Simulation summary

Formula, Symmetry, Theory, Result
hexagonal TaWSe₂S₂, "P6̄m2, No. 187", GGA-PBE, mean atomic volume 23.0 A^3/atom
PaWBeB, P212121, GGA-PBEsol, formation enthalpy -0.16 eV atom⁻¹
tetragonal Hg₂SiTe₄, "I4̄, No. 82", DD-r2SCANH with spin-orbit coupling, difference between the lowest direct and fundamental band gaps (E_dir − E_g) in DD-r2SCANH 0.00 eV
rhombohedral LiNpO₄, "R3̄m, No. 166", r2SCAN meta-GGA, low-frequency dielectric constant 29.6